Computed values

Compound, Symmetry, Theory, Volume-specific absorption cross-section σ_abs/V of a small sphere in H₂O (400–700 nm) [μm²/μm³], Volume-specific absorption cross-section σ_abs/V of a small sphere in H₂O (700–1350 nm) [μm²/μm³]
SrZrAs2, R-3m, r2SCAN+rVV10, 16, 4.9
epsilon-Cu3Sn, Cmcm, DFT (r2SCAN), 14, 5.9
HfZrZn2In, Amm2, DFT (r2SCAN), 14, 5.0
half-Heusler MgNiBi, F-43m, DFT (r2SCAN), 12, 12
Pt3In2Ge, Cmcm, DFT (r2SCAN), 17, 6.2
Sc3GeN, P4/mbm, DFT (r2SCAN), 13, 8.2
Zr6Ni20P13, P-6, DFT (r2SCAN), 15, 5.5
ErPtZn, Pnma, DFT (r2SCAN), 20, 4.7
La3GaO, Pm-3m, r2SCAN+rVV10, 22, 4.8
CuPdSe4, C2/m, DFT (r2SCAN), 15, 3.2
La5BiS4, I4/mmm, r2SCAN+rVV10, 23, 23
Y5Pd2Sn, I4/mcm, DFT (r2SCAN), 23, 6.6